Simulation summary

With PBE+D3, we obtain for a 2D sheet of Sb2Se2Te (bilayer, 0° twist, Se atop Se) (remark: doubtful) an ionisation energy of 4.39 eV.